SrCuScTeS2 (Cmcm) by DFT (r2SCAN) -> electric field gradient (EFG) V_zz at strontium nuclei 2.60 ×10²¹ V/m², quadrupole asymmetry parameter for strontium 0.87, absolute value of the nuclear quadrupole coupling constant of strontium 19.2 MHz, highest Sr NQR frequency 2.99 MHz, electric field gradient (EFG) V_zz at copper nuclei 2.74 ×10²¹ V/m², quadrupole asymmetry parameter for copper 0.38
Rb₆US₆ (R3̄, rhombohedral) by r²SCAN+rVV10 -> 4p-projected electron count per Rb site in the occupied bands 6.0, normalized first moment of the occupied Rb 4p projected density of states about the VBM -10.52 eV, 6d-projected electron count per U site in the occupied bands 2.9, 5f-projected electron count per U site in the occupied bands 2.7, normalized first moment of the occupied U 5f projected density of states about the VBM -0.89 eV, 3p-projected electron count per S site in the occupied bands 4.9
Ca₄In₃Sn (P4/mmm, tetragonal) by DFT (r2SCAN) -> L* 82, color coordinate a* 7, colour coordinate b* 6, CIELAB chroma 10
Rb₄CaF₆ (R3̄c, rhombohedral) by DFT (r2SCAN) -> hole effective mass along c 32 mₑ